[DD-PBE0 on HSE06 geometries] 4H-silicon carbide, point defect Os_{Si}, 4H polytype, charge +2, spin 1, on the quasi-cubic site of Si, about C3v symmetry, nucleus: Os with 4 C at 1.94 Å, part of the defect and with the most spin (remark: transition-metal guests' couplings missed their lab check; much of the isotropic part may be the PAW potential's error; the PAW potential made test molecules' isotropic parts too large; the orbital term is left out, and may be large; the isotropic part lacks core polarization): ¹⁸⁹Os isotropic hyperfine coupling constant = -165 MHz
[DD-PBE0 on HSE06 geometries] wurtzite aluminum nitride (P63mc), point defect Os_{Al}, charge +2, spin 1/2, about Cs symmetry, nucleus: Os with 4 N at 1.87 to 2.01 Å, part of the defect and with the most spin (remark: transition-metal guests' couplings missed their lab check; much of the isotropic part may be the PAW potential's error; the PAW potential made test molecules' isotropic parts too large; the orbital term is left out, and may be large; the isotropic part lacks core polarization): ¹⁸⁹Os isotropic hyperfine coupling constant = -263 MHz